DFT results

## YbSi (Cmcm, #63), biaxially strained by +1% in the (100) plane
DFT (PBE) results
mean in-plane stress, positive in tension: 1.117 GPa